At the DFT-r2SCAN level, Al4BPAs4 (Imm2) shows a ΔEf of -0.4 eV per atom.